[r²SCAN] N sitting interstitially at the (011) twin boundary in TiSi2 (C54 structure), most stable interstitial site, one solute atom per 1.13 nm², with a the shortest axis and c the longest (remark: not checked against measurements): ΔE_seg (bulk interstitial reference in TiSi2, negative = segregation favored) = -0.31 eV